[rev-vdW-DF2//r²SCAN+rVV10] OH-covered SiO2 (101) surface (α-cristobalite model) with 4.9 (Si-O)3Si-OH groups per nm², etch step (*O)2SiF2 + HF(g) + NH3(g) → (*O)SiF3 + *OH + NH3(g) (HF breaking the Si-O back bond, with NH3 as the proton's relay; once the site has reacted with 1 HF), 1.63 nm² cell (remark: r2SCAN+rVV10 missed its lab check on barriers; a higher saddle may lie on the way): activation energy E_a, referenced to the adsorbed state = 0.75 eV, TS energy relative to separated reactants = -0.90 eV, E_TS − E_intermediate for the reverse step = 0.49 eV, overall barrier including desorption (largest rise from any state to a later one) = 1.34 eV
[HSE06-D3(BJ)//r²SCAN+rVV10] bare α-Al2O3(1-102) slab, etch step CHF3(g) → CHF2 (on 1 Al and 1 O) + F (on 1 Al) (CHF3 breaking its C-F bond), 1.22 nm² cell (remark: not checked against measurements): forward barrier from the adsorbed state = 1.60 eV, barrier height relative to the separated reactants = 0.96 eV, E_a (reverse) = 2.61 eV, overall activation energy (maximum energy increase from any state to any subsequent state) = 1.60 eV
[r²SCAN+rVV10] (100)-oriented HfF4 surface, ligand transfer F* + SnCl4 → Cl* + SnFCl3, which hands Cl to a top Hf atom (originally bonded to 6 F), 1.52 nm² cell (remark: this method missed its lab check on barriers; a higher saddle may lie on the way): activation energy E_a, referenced to the adsorbed state = 0.46 eV, TS energy relative to separated reactants = -0.34 eV, E_a,rev (from the adsorbed products) = 0.09 eV, overall barrier including desorption (largest rise from any state to a later one) = 1.36 eV
[HSE06-D3(BJ)//r²SCAN+rVV10 with a ωB97M-V cluster correction] otherwise hydrogen-covered germanium (001)-(2×1) surface, reaction Si2H6(g) → SiH3* + SiH3* (dissociative adsorption; SiH3 goes to the Ge atom and SiH3 to the Ga atom) at the two atoms of one dimer (bare Ge and bare Ga), 2.56 nm² cell (remark: r2SCAN+rVV10 missed its lab check on barriers): E_a (relative to the adsorbed state) = 0.80 eV, transition state energy with respect to the isolated reactants = 0.30 eV, overall activation energy, largest rise from any state to a later one = 0.80 eV
[HSE06-D3(BJ)//r²SCAN+rVV10] fluorinated β-Ga2O3(010), with 11.6 F per nm², ligand transfer F* + Si(CH3)3(NMe2) → NMe2* + SiF(CH3)3, which hands NMe2 to a top Ga atom (originally bonded to 3 F and 2 O), 1.37 nm² cell (remark: r2SCAN+rVV10 missed its lab check on barriers; the surface is metastable, as it has a lower form): activation energy E_a, referenced to the adsorbed state = 0.97 eV, TS energy relative to separated reactants = -0.73 eV, E_a,rev (from the adsorbed products) = 0.49 eV
[RPBE//r²SCAN+rVV10] F/Ge(100)-(2×1) with F-Ge-Ge-F dimers, etch step (*Ge)2(*GeF)GeF + H2O(g) → (*Ge)2GeF(OH) + *GeHF (H2O breaking the Ge-Ge dimer bond), 1.28 nm² cell (remark: r2SCAN+rVV10 missed its lab check on barriers): forward barrier from the adsorbed state = 0.85 eV, barrier height relative to the separated reactants = 0.68 eV, E_a (reverse) = 0.61 eV
[rev-vdW-DF2//r²SCAN+rVV10] hydrogen-passivated silicon (111) surface, reaction SnCl2(g) + H* → SnHCl2* (insertion in a surface bond) at a surface Si atom, 1.15 nm² cell (remark: not checked against measurements): forward barrier from the adsorbed state = 1.46 eV, E_TS relative to the separated reactants = 0.99 eV, E_a (reverse) = 1.27 eV, overall activation energy (maximum energy increase from any state to any later state) = 1.46 eV
[HSE06-D3(BJ)//r²SCAN+rVV10] fluorinated m-ZrO2(-111) with 18.0 F/nm², ligand transfer F* + Si(CH3)3(NMe2) → NMe2* + SiF(CH3)3, which hands NMe2 to a top Zr atom (originally bonded to 5 F and 3 O), 1.33 nm² cell (remark: r2SCAN+rVV10 missed its lab check on barriers; a lower path may exist; the starting site has a lower form; the surface is metastable, as it has a lower form): activation energy E_a, referenced to the adsorbed state = 1.16 eV, TS energy relative to separated reactants = 0.48 eV, E_a,rev (from the adsorbed products) = 0.97 eV, overall barrier including desorption (largest rise from any state to a later one) = 1.16 eV
[r²SCAN+rVV10] bare AlN(10-10), reaction ZnEt2 → ZnEt* + Et* (dissociative adsorption), 0.93 nm² cell (remark: this method missed its lab check on barriers; a lower path may exist; no saddle was found): activation energy from the start of the reaction path = 0.00 eV
[r²SCAN+rVV10] bare tetragonal W2N(001), of the β-Mo2N type, etch step *NH + HCl(g) → Cl (on 2 W) + *NH-H (HCl splitting its H-Cl bond; once the site has reacted with 1 HCl), 1.46 nm² cell (remark: not checked against measurements; a barrierless path may exist; a higher saddle may lie on the way; a lower path may exist; its electronic state is in doubt; the reference surface relaxed to a lower form; the saddle covers only a later part of the step; the surface is metastable, as it has a lower form): activation energy from the initial state = 1.58 eV
[r²SCAN+rVV10] β-Si3N4(0001) with respective NH2 and NH surface densities of 6.0 and 6.0 nm⁻², reaction N-H* + Al(NMe2)3 → N-Al(NMe2)2* + HNMe2 (first ligand exchange), 1.50 nm² cell (remark: this method missed its lab check on barriers): forward barrier from the adsorbed state = 0.59 eV, E_TS relative to the separated reactants = -0.84 eV, E_a,rev (from adsorbed products) = 1.09 eV
[ωB97M-V//r²SCAN+rVV10] bare m-WO3(001) surface, etch step *W + *OH + HF(g) → *W-F + H2O(g) (HF turning OH into H2O; once the site has reacted with 1 HF), 1.08 nm² cell (remark: not checked against measurements; the barrier may be largely the molecule's release from another site): activation energy E_a, referenced to the adsorbed state = 0.05 eV, TS energy relative to separated reactants = -0.74 eV, E_a,rev (from the adsorbed products) = 0.13 eV